Computed values

According to DFT-PBEsol, the (11-20) surface of RhCo (R-3m) (5.2 Å film) has a work function of 4.61 eV.

According to EAM (force field), the Ag-Al compound Ag₂Al₅ (R3̄m) has a K_0 of 87 GPa.